## Au2 Nb1 S4 V1 (0001) surface in #187, terminated by Au over S and V
DFT-r2SCAN results
work function: 5.7 eV

## Ag1 Ba1 F1 Te1 (102) surface in #129, terminated by AgF over Te, from the bulk band edges
DFT-HSE06 results
electron affinity: 1.9 eV

## Ba4 S5 Sn1 in #79, Ba vacancy migration, ion charge: 2, path: the easiest
r²SCAN+rVV10 on a learned potential's paths results
migration barrier: 1.28 eV

## sapphire (Al2O3), (Zr_Al–Zn_Al) defect complex
DFT-HSE06 results
remark: shallow levels aren't counted
highest stable charge: 2 e